Calculated properties

* reaction Me-amd* → CH3NC(CH3)NCH2* + H* on Al/Co-terminated CoAl(110), Me-amd: N,N'-dimethylacetamidinate: harmonic transition-state theory on RPBE//rev-vdW-DF2 (remark: the program warned about an electronic state) base-10 logarithm of the forward reaction rate constant in s⁻¹ at 200 °C 4.7, base-10 logarithm of the forward reaction rate constant in s⁻¹ at 300 °C 5.9, base-10 logarithm of the forward reaction rate constant in s⁻¹ at 400 °C 6.8, log10 of the reverse rate coefficient in s⁻¹ per surface site at 300 °C, for unit coverages of the reacting species 6.3
* H-doped InGaZnO₄ (R3m, 6.25% of O sites substituted, 3.1×10²¹ cm⁻³), crystal with Ga and Zn in separate layers, periodic array of neutral dopants, site beside 1 Ga and 3 Zn, at the undoped r2SCAN lattice, no spin-orbit coupling: HSE06 on r2SCAN geometries (remark: not checked against measurements) electron–dopant scattering potential (rms matrix element × cell volume) for states 1.12 Å⁻¹ apart and 2.69 eV from the band edge 140 eV Å³
* bixbyite indium sesquioxide (space group Ia3̄, No. 206), Sb-on-In substitution, ground-state structure at each charge state q: r2SCAN (remark: not checked against measurements) relaxation volume in charge state +2 with the Fermi level at the valence band maximum -0.7 Å3, charge-state +2 relaxation volume, Fermi level pinned to the conduction band edge 10.1 Å3, strain derivative of the defect formation energy, dE_f/dε, for biaxial tension in the (001) plane, q = +2, EF at the VBM 8 meV/%, lowest slope of formation energy vs. tensile strain among defect orientations, uniaxial stress along [110], charge +2, Fermi level at the valence band maximum -17 meV/%, maximum strain derivative of the defect formation energy over orientations, uniaxial tension along [110], charge state +2, Fermi level at the VBM 22 meV/%
* Ti-doped InGaZnO₄ (R3m, 11.1% of Ga sites substituted, 1.4×10²¹ cm⁻³), Ga/Zn layer-ordered crystal, periodic neutral dopants, pristine r2SCAN cell, no SOC: LAK on r2SCAN geometries (remark: not checked against measurements; one dopant per cell can't show mixed charge states) number of free electrons donated by each dopant atom 1
* amorphous In-Zn oxide (In:Zn = 2:1), 12 non-hydroxyl O atoms (those within 4 Å of the defect) at interstitial H (charge +1; as a hydroxyl; nearest metals In at 2.6 Å, Zn at 2.6 Å, In at 2.7 Å, In at 3.1 Å and In at 3.2 Å): r2SCAN (remark: not checked against measurements; a learned potential made the glass; includes a lasting rearrangement of the glass; without the cell's charged background, about 0.2 eV higher per unit of positive charge) average initial-state O 1s core-level binding energy shift relative to the same atoms in the defect-free structure 0.12 eV
* gas-phase dissociative ionization e⁻ + Mo(NMe2) → Mo + NMe2⁺ + 2 e⁻: ωB97M-V//ωB97X-D3(BJ) (remark: not checked against measurements; a ground state's spin is unsure; the ion is taken intact, though it has a lower isomer) minimum energy thermochemically required for the reaction at 0 K 11.00 eV
* diamond cubic Si (space group Fd-3m), N on Si's site next to Sn on Si's site, charge 0, C3v symmetry, local vibrational mode: the only one, 2-fold degenerate: r2SCAN harmonic wavenumber shift Δν for ¹⁵N-for-¹⁴N substitution at the defect's nitrogen atom -15.7 1/cm
* gas-phase reaction Ti(N(CH3)2)4 → TiH(N(CH3)2)3 + CH3NCH2: transition-state theory on ωB97M(2)//PBE0-D3(BJ) with Lindemann falloff (remark: the same calculation in ωB97M-V missed its lab check on main-group rates) base-10 logarithm of the reaction rate constant in s⁻¹ at 300 °C in N₂ at 100 Pa -5.3
* m-Hf₀.₅Zr₀.₅O₂ (1̄11) slab in vacuum (P21/c, 6 cation layers), Hf and Zr in alternate planes, bare, doped with 2 N for O and 1 O vacancy per 44 Å² cell, dopants in the outermost cation layer: LDA on r2SCAN+rVV10 geometries (remark: not checked against measurements) nitrogen doping energy ΔE for film + NH₃ → doped film + H₂O 2.691 eV per N, doping-induced change in the vacuum level difference (dopant-side surface minus opposite surface) -0.84 eV
* indium gallium zinc oxide (space group P2/m, No. 10), O interstitial neighboring an Al-on-Ga substitution, Ga and Zn ordered in rows, charge +1, spin 1/2, about Cs symmetry, nucleus: O with 1 Zn at 2.00 Å and 3 In at 2.15 to 2.18 Å, 3.77 Å from the atom with the most spin, mean of 2 alike: PBEsol on HSE06 geometries ¹⁷O Fermi contact term -3.75 MHz, A_dip(¹⁷O) (A∥ = A_iso + 2A_dip) -7.87 MHz, electric quadrupole interaction constant eQV_zz/h of O-17 0.67 MHz, net spin within the atom's Voronoi cell 0.049 electrons
* aqueous conversion of [WO(H2PO4)2(OH)2(H2O)] (distorted octahedral, singlet, ligand bound by 2 phosphoryl O, protonated at phosphoryl O ×4) to [WO2(H2PO4)(H3PO4)(OH)(H2O)] (octahedral, singlet, ligand bound by 2 phosphoryl O, protonated at phosphoryl O ×5), balanced by liquid water; ligand, in any protonation state: phosphate: ωB97M-V/SMD//B3LYP-D4 with no outer waters (remark: not checked against measurements) standard-state Gibbs free energy change (25 °C) -4.1 kJ mol⁻¹
* Cu(111) slab, initially bare, with I surface coverage of 4.6 atoms per square nanometre, reaction HI(g) → I(surface) + 1/2 H2(g), 0.66 nm^2 surface supercell: rev-vdW-DF2//r2SCAN+rVV10 (remark: r2SCAN+rVV10 missed its lab check) mean energy of reaction for building up this coverage from zero -1.72 eV
* gaseous ReF2⁺, quintet, cation of: rhenium difluoride: PBE0-D3(BJ)//ωB97X-D3(BJ) relative electronic energy of the triplet (quintet = 0) 0.72 eV
* polar Pca2₁ HfO₂ containing Sr on 3.12% of cation sites together with compensating O-site vacancies on 1.56% of O sites, epitaxial constraint: polar phase (111), biaxial strain +1%, orientation of lowest energy for this phase, 1 SQS, Hf₃₁SrO₆₃: HSE06 on r2SCAN+rVV10 geometries (remark: not checked against measurements) total energy difference with respect to the Pca2_1 ferroelectric film 0.0 meV per formula unit
* the aqueous conversion of [La(C2H6O7P2)(H2O)6]⁺ (square antiprismatic, singlet, ligand bound by 2 phosphoryl O, protonated at alcohol O and phosphoryl O ×2) to [La(C2H6O7P2)(H2O)7]⁺ (capped square antiprismatic, singlet, ligand bound by 2 phosphoryl O, protonated at alcohol O and phosphoryl O ×2), balanced by liquid water; ligand, in any protonation state: 1-hydroxyethane-1,1-diphosphonate: r2SCAN-D4/SMD//B3LYP-D4 with no outer waters (remark: not checked against measurements) standard-state Gibbs free energy change (25 °C) -1.4 kJ mol⁻¹
* gas-phase DEA reaction HfCl₃(OH) + e⁻ → HfCl₂(OH)⁻ + Cl: ωB97M-V//ωB97X-D3(BJ) (remark: not checked against measurements) minimum energy thermochemically required for the reaction at 0 K 4.23 eV